DFT results

crystal  space group  theory  compression modulus [GPa]
MgCuAl2GeAs3S2  C222  DFT (r2SCAN)  73
Y18O18(CN2)6Te2Se  P-31m  DFT (r2SCAN)  122